Compound; Symmetry; Method; net spin moment [μB/atom]
2H-YCuO2; P63/mmc; r2SCAN+rVV10; 0.0